With HSE06, we obtain for boron-doped wurtzite Al$_{0.75}$Sc$_{0.25}$N (4.17% of cation sites) (stress-free, Al$_{34}$Sc$_{12}$B$_2$N$_{48}$ SQS supercell, one configuration) a κ$_⊥$ (static, perpendicular to c, fixed strain) of 9.25 and an ε$_∥$(0) for E ∥ c at fixed strain of 12.46. With LDA, we obtain for wurtzite AlN doped with Sc (50% of all cation sites), with the dopants restricted to alternating c-planes (fully relaxed Al$_{24}$Sc$_{24}$N$_{48}$ supercell) a κ$_⊥$ (static, perpendicular to c, fixed strain) of 10.89 and an ε$_∥$(0) for E ∥ c at fixed strain of 13.28. With HSE06, we obtain for AlN (wurtzite), Hf content 12.5% of cation sites, compensating cation vacancies 4.17% of cation sites (stress-free, Al$_{40}$Hf$_6$N$_{48}$ SQS supercell, one configuration) a κ$_⊥$ (static, perpendicular to c, fixed strain) of 8.44 and an ε$_∥$(0) for E ∥ c at fixed strain of 12.88. With HSE06, we obtain for wurtzite GaN with Be on 8.33% of the cation sites and Ti on 8.33% of the cation sites (stress-free, one quasi-random Ga40Be4Ti4N48 cell) (remark: not checked against measurements) a κ$_⊥$ (static, perpendicular to c, fixed strain) of 10.17 and an ε$_∥$(0) for E ∥ c at fixed strain of 12.00. Calculations on In-La co-doped wurtzite AlN with 4.17% In and 4.17% La on the cation sites (stress-free, Al$_{44}$In$_2$La$_2$N$_{48}$ SQS supercell, one configuration) with LDA yield a κ$_⊥$ (static, perpendicular to c, fixed strain) of 9.09 and an ε$_∥$(0) for E ∥ c at fixed strain of 10.71. Calculations on Ca-Hf co-doped wurtzite AlN with 16.7% Ca and 16.7% Hf on the cation sites (stress-free, Al$_{32}$Ca$_8$Hf$_8$N$_{48}$ SQS supercell, one configuration) with r²SCAN yield a κ$_⊥$ (static, perpendicular to c, fixed strain) of 9.68 and an ε$_∥$(0) for E ∥ c at fixed strain of 12.86. With HSE06, we obtain for wurtzite AlN with Ca on 12.5% of the cation sites and compensating vacancies on 4.17% of the N sites (stress-free, Al$_{42}$Ca$_6$N$_{46}$ SQS supercell, one configuration) a κ$_⊥$ (static, perpendicular to c, fixed strain) of 9.11 and an ε$_∥$(0) for E ∥ c at fixed strain of 11.02. With GGA-PBEsol, we obtain for Zn-Si co-doped wurtzite AlN with 16.7% Zn and 16.7% Si on the cation sites ((0001) epitaxial film, 0% biaxial strain, alloy modeled by one Al$_{32}$Zn$_8$Si$_8$N$_{48}$ SQS) (remark: not checked against measurements) a κ$_⊥$ (static, perpendicular to c, fixed strain) of 9.08 and an ε$_∥$(0) for E ∥ c at fixed strain of 10.36. With LDA, we obtain for Sr-Zr co-doped wurtzite GaN with 25% Sr and 25% Zr on the cation sites (stress-free, Ga$_{24}$Sr$_{12}$Zr$_{12}$N$_{48}$ SQS supercell, one configuration) (remark: not checked against measurements) a κ$_⊥$ (static, perpendicular to c, fixed strain) of 15.43 and an ε$_∥$(0) for E ∥ c at fixed strain of 18.68. Calculations on lutetium-doped wurtzite GaN (41.7% of cation sites) (stress-free, Ga$_{28}$Lu$_{20}$N$_{48}$ SQS supercell, one configuration) with GGA-PBEsol (remark: not checked against measurements) yield a κ$_⊥$ (static, perpendicular to c, fixed strain) of 11.20 and an ε$_∥$(0) for E ∥ c at fixed strain of 13.77. With GGA-PBEsol, we obtain for Zn-Ti co-doped wurtzite AlN with 25% Zn and 25% Ti on the cation sites (stress-free, Al$_{24}$Zn$_{12}$Ti$_{12}$N$_{48}$ SQS supercell, one configuration) a κ$_⊥$ (static, perpendicular to c, fixed strain) of 11.62 and an ε$_∥$(0) for E ∥ c at fixed strain of 14.27. Calculations on wurtzite AlN in which Zn replaces 2.08% of the cations and O replaces 2.08% of the anions (stress-free, Al$_{47}$ZnN$_{47}$O SQS supercell, one configuration) with r²SCAN+rVV10 yield a κ$_⊥$ (static, perpendicular to c, fixed strain) of 7.79 and an ε$_∥$(0) for E ∥ c at fixed strain of 9.17. Calculations on gadolinium-doped wurtzite GaN (16.7% of cation sites) ((0001) epitaxial film, +1% biaxial strain, alloy modeled by one Ga$_{40}$Gd$_8$N$_{48}$ SQS) with r²SCAN (remark: not checked against measurements) yield a κ$_⊥$ (static, perpendicular to c, fixed strain) of 11.19 and an ε$_∥$(0) for E ∥ c at fixed strain of 13.09. With LDA, we obtain for Zn-Ti co-doped wurtzite AlN with 16.7% Zn and 16.7% Ti on the cation sites ((0001) epitaxial film, +1% biaxial strain, alloy modeled by one Al$_{32}$Zn$_8$Ti$_8$N$_{48}$ SQS) (remark: not checked against measurements) a κ$_⊥$ (static, perpendicular to c, fixed strain) of 10.52 and an ε$_∥$(0) for E ∥ c at fixed strain of 13.60. With LDA, we obtain for Mg-Zr co-doped wurtzite AlN with 8.33% Mg and 8.33% Zr on the cation sites ((0001) epitaxial film, +1% biaxial strain, alloy modeled by one Al$_{40}$Mg$_4$Zr$_4$N$_{48}$ SQS) (remark: not checked against measurements) a κ$_⊥$ (static, perpendicular to c, fixed strain) of 9.09 and an ε$_∥$(0) for E ∥ c at fixed strain of 12.11. With r²SCAN+rVV10, we obtain for indium-doped wurtzite GaN (50% of cation sites) (stress-free, Ga$_{24}$In$_{24}$N$_{48}$ SQS supercell, one configuration) (remark: not checked against measurements) a κ$_⊥$ (static, perpendicular to c, fixed strain) of 11.34 and an ε$_∥$(0) for E ∥ c at fixed strain of 12.58. With GGA-PBEsol, we obtain for wurtzite AlN with Mg on 8.33% of the cation sites and Ti on 8.33% of the cation sites ((0001) film at -3% biaxial strain, one quasi-random Al40Mg4Ti4N48 cell) (remark: not checked against measurements) a κ$_⊥$ (static, perpendicular to c, fixed strain) of 8.75 and an ε$_∥$(0) for E ∥ c at fixed strain of 10.76. With r²SCAN, we obtain for magnesium-doped wurtzite BeO (8.33% of cation sites) (stress-free, Be$_{44}$Mg$_4$O$_{48}$ SQS supercell, one configuration) (remark: not checked against measurements) a κ$_⊥$ (static, perpendicular to c, fixed strain) of 7.02, an ε$_∥$(0) for E ∥ c at fixed strain of 8.05, a high-frequency dielectric constant perpendicular to the c axis of 2.94 and an extraordinary component of the high-frequency dielectric tensor, E ∥ c of 2.99. With HSE06, we obtain for erbium-doped wurtzite GaN (50% of cation sites) (stress-free, Ga$_{24}$Er$_{24}$N$_{48}$ SQS supercell, one configuration) (remark: not checked against measurements) a κ$_⊥$ (static, perpendicular to c, fixed strain) of 11.36 and an ε$_∥$(0) for E ∥ c at fixed strain of 15.29. With LDA, we obtain for lutetium-doped wurtzite AlN (4.17% of cation sites) (stress-free, Al$_{46}$Lu$_2$N$_{48}$ SQS supercell, one configuration) a κ$_⊥$ (static, perpendicular to c, fixed strain) of 8.29 and an ε$_∥$(0) for E ∥ c at fixed strain of 9.87. With GGA-PBEsol, we obtain for gadolinium-doped wurtzite AlN (8.33% of cation sites) ((0001) epitaxial film, 0% biaxial strain, alloy modeled by one Al$_{44}$Gd$_4$N$_{48}$ SQS) (remark: not checked against measurements) a κ$_⊥$ (static, perpendicular to c, fixed strain) of 9.09 and an ε$_∥$(0) for E ∥ c at fixed strain of 11.00. With GGA-PBEsol, we obtain for lanthanum-doped wurtzite AlN (16.7% of cation sites) ((0001) epitaxial film, -3% biaxial strain, alloy modeled by one Al$_{40}$La$_8$N$_{48}$ SQS) (remark: not checked against measurements) a κ$_⊥$ (static, perpendicular to c, fixed strain) of 11.72 and an ε$_∥$(0) for E ∥ c at fixed strain of 13.91. Calculations on Mg-V co-doped wurtzite AlN with 33.3% Mg and 16.7% V on the cation sites (stress-free, Al$_{24}$Mg$_{16}$V$_8$N$_{48}$ SQS supercell, one configuration) with r²SCAN+rVV10 yield a κ$_⊥$ (static, perpendicular to c, fixed strain) of 11.00 and an ε$_∥$(0) for E ∥ c at fixed strain of 13.63. Calculations on yttrium-doped wurtzite Al$_{0.67}$Sc$_{0.33}$N (4.17% of cation sites) (stress-free, Al$_{30}$Sc$_{16}$Y$_2$N$_{48}$ SQS supercell, one configuration) with r²SCAN+rVV10 yield a κ$_⊥$ (static, perpendicular to c, fixed strain) of 9.75 and an ε$_∥$(0) for E ∥ c at fixed strain of 13.58. Calculations on Al$_{0.67}$Sc$_{0.33}$N (wurtzite, compensated vacancies, cation sites 2.08% vacant, N sites 2.08% vacant) (stress-free, Al$_{31}$Sc$_{16}$N$_{47}$ SQS supercell, one configuration) with GGA-PBEsol yield a κ$_⊥$ (static, perpendicular to c, fixed strain) of 10.18 and an ε$_∥$(0) for E ∥ c at fixed strain of 15.25. With LDA, we obtain for wurtzite Al0.67Sc0.33N with Be on 8.33% of the cation sites and O on 8.33% of the anion sites (stress-free, one quasi-random Al28Sc16Be4N44O4 cell) a κ$_⊥$ (static, perpendicular to c, fixed strain) of 11.39 and an ε$_∥$(0) for E ∥ c at fixed strain of 18.65. With r²SCAN, we obtain for Mg-Ta co-doped wurtzite GaN with 16.7% Mg and 8.33% Ta on the cation sites (stress-free, Ga$_{36}$Mg$_8$Ta$_4$N$_{48}$ SQS supercell, one configuration) (remark: not checked against measurements) a κ$_⊥$ (static, perpendicular to c, fixed strain) of 10.13 and an ε$_∥$(0) for E ∥ c at fixed strain of 11.39. With LDA, we obtain for scandium-doped wurtzite GaN (20.8% of cation sites) (stress-free, Ga$_{38}$Sc$_{10}$N$_{48}$ SQS supercell, one configuration) (remark: not checked against measurements) a κ$_⊥$ (static, perpendicular to c, fixed strain) of 10.52 and an ε$_∥$(0) for E ∥ c at fixed strain of 12.31. Calculations on B-Y co-doped wurtzite AlN with 8.33% B and 8.33% Y on the cation sites (stress-free, Al$_{40}$B$_4$Y$_4$N$_{48}$ SQS supercell, one configuration) with LDA yield a κ$_⊥$ (static, perpendicular to c, fixed strain) of 9.57 and an ε$_∥$(0) for E ∥ c at fixed strain of 11.22. Calculations on scandium-doped wurtzite AlN (41.7% of cation sites) ((0001) epitaxial film, +3% biaxial strain, alloy modeled by one Al$_{28}$Sc$_{20}$N$_{48}$ SQS) with r²SCAN+rVV10 (remark: not checked against measurements) yield a κ$_⊥$ (static, perpendicular to c, fixed strain) of 10.26 and an ε$_∥$(0) for E ∥ c at fixed strain of 20.09. Calculations on wurtzite Zn0.67Mg0.33O with Se on 8.33% of the anion sites (stress-free, one quasi-random Zn32Mg16O44Se4 cell) with HSE06 (remark: not checked against measurements) yield a κ$_⊥$ (static, perpendicular to c, fixed strain) of 7.71 and an ε$_∥$(0) for E ∥ c at fixed strain of 8.97. With r²SCAN+rVV10, we obtain for yttrium-doped wurtzite GaN (8.33% of cation sites) ((0001) epitaxial film, -1% biaxial strain, alloy modeled by one Ga$_{44}$Y$_4$N$_{48}$ SQS) (remark: not checked against measurements) a κ$_⊥$ (static, perpendicular to c, fixed strain) of 9.88 and an ε$_∥$(0) for E ∥ c at fixed strain of 11.34.